Simulation summary

Q: What does rev-vdW-DF2//r2SCAN+rVV10 give for the reaction O-H* + CoCp(CO)2 → O-Co(CO)2* + CpH (CoCp(CO)2 = dicarbonyl(cyclopentadienyl)cobalt) on amorphous SiO2 with 4.1 OH per nm² (1.45 nm² cell) (remark: r2SCAN+rVV10 missed its lab check on barriers; a lower path may exist; one patch of a glass that a learned potential made; other bonds change too; the slab has a lower form)?
A: The barrier height measured from the adsorbed state is 1.98 eV and the apparent activation energy relative to the separated reactants is 1.16 eV.

Task: estimate the HSE06-D3(BJ)//r2SCAN+rVV10 with a CCSD(T) cluster correction result for the etch step (*Si)(*SiH)2SiCl + H2O(g) → (*Si)(*SiH)SiCl(OH) + *SiH2 (H2O breaking the Si-Si chain bond) on H-Si(110) surface with each top Si atom singly terminated (lateral cell size: 1.25 nm²) (remark: r2SCAN+rVV10 missed its lab check on barriers).
Answer: barrier height ΔE‡ above the adsorbed pre-reaction complex 2.80 eV, E_TS (relative to separated reactants) 2.65 eV and reverse barrier 2.06 eV